| compound | space group | theory | cell volume per atom [Å³ per atom] |
|---|---|---|---|
| La₄PdRh₃ | #8 | MACE-MPA-0 (machine-learned potential) | 24.5 |
| ScIn4N5 | I4/m | PBEsol | 12.3 |